Simulation summary

the monoclinic PON (010) surface (space group Cc, No. 9) was studied in r²SCAN+rVV10, where its surface energy σ equals 1.3 J/m².

Within r2SCAN, the (001) surface of Y2Ni2Al (space group Immm) (no spin) is found to have a surface energy σ of 1.3 J/m².

the monoclinic Er<sub>3</sub>Pr<sub>2</sub>Se<sub>6</sub> (10-1) surface (space group C2/m, No. 12) was studied in r²SCAN+rVV10, where its surface energy σ equals 0.7 J/m².

the orthorhombic GaHf<sub>3</sub>C (011) surface (space group Cmcm, No. 63) was studied in r2SCAN, where its surface energy σ equals 2.1 J/m².

Within r2SCAN, the (130) surface of Sr2Mn2O5 (space group Pbam) is found to have a surface energy σ of 1.1 J/m².

The (011) surface of HfNb2C2 (space group Immm) was studied in r2SCAN, where its surface energy σ equals 2.6 J/m².

the cubic Bi<sub>4</sub>Ag<sub>3</sub>O<sub>12</sub> (100) surface (space group Im-3, No. 204) was studied in r²SCAN+rVV10, where its surface energy σ equals 0.9 J/m².

Within r2SCAN, the (110) surface of ZnCr2Te4 (space group Fd-3m) is found to have a surface energy σ of 0.6 J/m².